We ran r2SCAN meta-GGA on ordered Mg0.5Hg0.5Te (Pmn21, orthorhombic) (at a pressure of 1 GPa) and found that its lowest zone-center optical phonon frequency (negative if imaginary) is 18.59 1/cm.
When Ga2BP3 (Cmc21, orthorhombic) (uniaxial strain ∥ [010]: -0.75%) is calculated with DFT (PBEsol), the lowest zone-center optical phonon frequency (negative if imaginary) is 94.95 1/cm, the one-third of the trace of the high-frequency dielectric tensor is 10.97 and the isotropically averaged refractive index n(λ → ∞) is 3.312.
We ran DFT-LDA on EuGe2-type barium disilicide and found that its lowest zone-center optical phonon frequency (negative if imaginary) is 147.1 1/cm.
When ZnIn2S2Se2 (P1, triclinic) is calculated with DFT (PBEsol), the lowest zone-center optical phonon frequency (negative if imaginary) is 71.52 1/cm.